formula & system & functional & remark & result \\
\hline
8-formula-unit perovskite BaZrO$_3$ cell containing 1 Mg and 2 Ta in place of Zr atoms & lowest-energy ordering found, zero-stress cell, space group P4/m, pseudocubic lattice parameters a ≤ b ≤ c, single domain at 0 K under fixed strain & LDA & not checked against measurements & permittivity between fields of ±1 MV/cm (along b) 48.7; polarization induced by 1 MV/cm (along b) 4.22 μC/cm²; energy density stored at 1 MV/cm (along b) 2.10 J/cm³ \\
anatase-phase TiO$_2$ with 1 Ti replaced by P and 1 O replaced by N in a cell of 16 formula units & minimum-energy configuration among those examined, no residual stress, sp. gr. P1, anatase parent-cell axes (a ≤ b), monodomain at constant strain and 0 K & PBEsol & the same calculation in r2SCAN+rVV10 missed its lab check; the cell is polar, so this may be a frozen ferroelectric's response & permittivity between fields of ±1 MV/cm (along b) 54.9; polarization induced by 1 MV/cm (along b, in the stiffer sense) 4.69 μC/cm²; energy density stored at 1 MV/cm (along b, in the stiffer sense) 2.31 J/cm³; polarization induced by 1 MV/cm (along b, in the softer sense) 4.85 μC/cm²; energy density stored at 1 MV/cm (along b, in the softer sense) 2.42 J/cm³ \\